Formula & Case & Theory & Remark & Nuclear quadrupole coupling constant C_Q of ¹⁷O [MHz] \\
\hline
amorphous In-Ga-Zn oxide (In:Ga:Zn = 1:2:1) & O atom (bonded to 3 In and 1 Ga; 3.40 Å from the defect) at interstitial H (charge -1; as a hydroxyl; nearest metals Ga at 2.5 Å, Ga at 2.6 Å, Ga at 2.9 Å, Ga at 3.0 Å and Zn at 3.2 Å) & HSE06 on r²SCAN geometries & such values missed their lab check; a learned potential made the glass; metals trap two of the electrons, and in HSE06 such forms are almost never as stable as charge +1 & -2.70 \\